Computed values

O interstitial defect near the interface between SiO$_2$ and the underlying Si$_3$N$_4$, on the a-SiO$_2$ side, 1.9 Å from interface 1, bonds to Si: 2 at charge +2, 2 at charge -2 by TASK (remark: one site in one model; includes a wider rearrangement of the stack; the defect moves or rebonds away from this site; the same calculation in HSE06 missed its lab check) -> Fermi level above the amorphous Si$_3$N$_4$ VBM at which charge states 0 and -2 have equal formation energy 1.75 eV